* Na2Te (Fm-3m), -2.4% biaxial strain in the (001) plane: GGA-PBEsol lowest optical phonon at the zone centre (negative if imaginary) 143.6 cm⁻¹, mean lattice thermal conductivity at 300 K 4.270 W/(m K), lattice thermal conductivity across the c axis at 300 K 4.244 W/(m K), lattice thermal conductivity along the c axis at 300 K 4.323 W/(m K), mean lattice thermal conductivity at 300 K with a single isotope of each element 4.324 W/(m K)
* AlB2-type vanadium diboride, +1.5% uniaxial strain along [11-20], other dimensions held: GGA-PBEsol lowest optical phonon at the zone centre (negative if imaginary) 466.2 cm⁻¹, electron-phonon coupling constant λ 0.317, electrons' mean free path at 300 K 9.446 nm
* trinickel silicide (#221), +1.6% uniaxial strain along [111]: GFN1-xTB (tight binding) lowest optical phonon at the zone centre (negative if imaginary) -73.50 cm⁻¹
* Ti (P6/mmm), -1.5% biaxial strain in the (0001) plane: MEAM (force field) lowest optical phonon at the zone centre (negative if imaginary) 72.01 cm⁻¹